{"formula": "ligand-exchange pathway from WH3Cl3 + BH3 to WH4Cl2 + BH2Cl in the gas phase", "xc": "PW6B95-D3(BJ)//ωB97X-D3(BJ)", "remark": "not checked against measurements", "ΔH_rxn at 298 K [kJ mol⁻¹]": 9.2}
{"formula": "gas-phase formation of HfCl2F2 and HCl from HfCl3F and HF by protonolysis", "xc": "ωB97M-V//ωB97X-D3(BJ)", "remark": "this method missed its lab check on transition metals' reaction enthalpies", "ΔH_rxn at 298 K [kJ mol⁻¹]": -24.8, "reaction Gibbs energy ΔrG at 100 °C and 1 bar [kJ mol⁻¹]": -27.6, "reaction Gibbs energy ΔrG at 200 °C and 1 bar [kJ mol⁻¹]": -28.5, "reaction Gibbs energy ΔrG at 300 °C and 1 bar [kJ mol⁻¹]": -29.4, "reaction Gibbs energy ΔrG at 400 °C and 1 bar [kJ mol⁻¹]": -30.3}